Calculated properties

Compound & Symmetry & System & Method & Result \\
\hline
Hf₂MgN₄Zr & #123 & - & r2SCAN meta-GGA & magnetic moment per atom 0.00 μB/atom \\
BInIr₆Ta & #216 & - & Meep, on r2SCAN & dense-line contrast of the mask 95.7 %; mask-induced best-focus difference between two pitches 6.4 nm \\
Pt₃Te₄ & #164 & - & r2SCAN+D4 & G 26 GPa; Young's modulus E 70 GPa \\
HfO₈Zr₃ & #121 & - & r2SCAN meta-GGA & bulk modulus K 190 GPa \\
CsSr2As & R-3m & (0001) surface, another cut & r2SCAN+rVV10 & surface energy 0.22 J/m^2 \\
Pb2OF2 & P42/nmc & - & a calculation of effective masses (r2SCAN on HSE06's structure, without spin-orbit coupling) & splitting between the top two valence bands at the VBM 0.00 eV \\
BiGaO₃ & #26 & - & r2SCAN meta-GGA & signed distance to the hull of all other phases (positive above) 42 meV per atom \\
Cu₉Ge₄Li₁₅O₃₆Ti₈ & #2 & - & r2SCAN+U & density ρ 4.52 g/cc; signed distance to the hull of all other phases (positive above) 10 meV per atom \\